compound; symmetry; system; experimental value; theory; remark; calculated smallest valence-to-conduction band gap at the same k-point [eV]
HfTeSe4; P2/m, no. 10; two-dimensional (2D) nanosheet, 2 layers; -; HSE06+D3(BJ); -; 1.420
GeSi5; P2/c; (001) surface, 4.1 Å film, hydrogen-capped; -; DFT-LDA; -; 2.953
ordered Cd0.5Zn0.5S; -; (110)-oriented slab, about 10 Å thick ({21-30} on the underlying hexagonal axes); -; HISS; -; 3.230
zirconium orthogermanate (ZrGeO4); P21/c, no. 14; (010) slab, 4.7 Å film; -; hybrid DFT (HSE06); -; 4.580
strontium metatantalate (SrTa2O6); C2/m, no. 12; (010) slab, 7.7 Å film; bulk SrTa2O6 (orthorhombic, Pnma): band gap 4.4 eV; hybrid DFT (HSE06); -; 5.329
Ca2MgSbBi; Cmc21, no. 36; (010) slab, 8.7 Å film; -; hybrid DFT (HSE06); -; 0.968
K2BeO2; P21/c; (010) surface, 8.6 Å film; -; hybrid DFT (HSE06); -; 3.207
NiHfGe; F-43m, no. 216; (110) slab, 12.3 Å film; -; DFT (PBEsol); doubtful: the gap is so narrow that the bands may be crossed or inverted; 0.311
ScIn2GaN4; Cm; -; -; r2SCAN+D3(BJ)-ATM; -; 2.038
MgK2H4; I4/mmm, no. 139; -; -; DFT (PBEsol); -; 3.716
ordered In0.2Ga0.4Al0.4Sb; Cm, no. 8; -; -; hybrid DFT (HSE06); -; 1.143
AuBa2N; R-3m, no. 166; (11-20) slab, 6.0 Å film; -; hybrid DFT (HSE06); -; 0.991